Within HISS, the (010) surface of Ba-Pt-Zn compound BaPtZn₃ [Cmc2₁, #36] (slab thickness = 18.0 Å) is found to have a density of states N(E) averaged over approximately EF ± 0.2 eV of 0.395 states/eV per atom.
A Cr atom occupying a Pb lattice site in α-lead(IV) oxide (1 out of 8) was studied in r²SCAN, where its unit cell dimension a equals 5.041 Å, its cell length b equals 5.954 Å, its lattice constant c equals 5.410 Å and its ⟨dNN⟩ (dopant site, 6-fold coordination) equals 1.878 Å.
A neutral S vacancy in eldfellite (NaFeS₂O₈) (36-atom simulation cell) was studied in GGA-PBEsol (remark: not the ground state), where its total spin magnetic moment of the cell equals 15 μ_B and its largest atomic spin magnetic moment equals 3.887 μ_B.
Within r2SCAN+D3(BJ)-ATM, Ru substituting for Ti in tetragonal SrTiO3 [I4/mcm] (1 in 8) is found to have a total spin magnetic moment of the cell of 2 μ_B and a largest atomic spin magnetic moment of 1.250 μ_B.
a (112̄0)-oriented Al₂B₃P₄As surface [R3m, #160] (slab thickness = 5.2 Å) was studied in GGA-PBEsol, where its work function equals 5.02 eV.
Within r2SCAN+D3(BJ), an isolated sheet of Nb₂Sn₃S₇Se₃ [Cm, #8] (2 layers thick) is found to have an average nearest-neighbour interatomic distance of 2.518 Å, a thickness between the outermost atoms of 9.586 Å and a mean layer spacing of 6.042 Å.
Within mBEEF, a neutral Ca vacancy (12-fold site) in Ca-Ir compound Ca₄Ir [Pm3̄m, #221] (40-atom simulation cell) is found to have a density of states N(E) averaged over approximately EF ± 0.4 eV of 0.608 states/eV per atom.
the Sc-Ir-Ag compound Sc₂IrAg [Fm3̄m, #225] was studied in HSE, where its density of states N(E) averaged over approximately EF ± 0.2 eV equals 0.431 states/eV per atom and its ⟨vF⟩ equals 5.976 10⁵ m/s.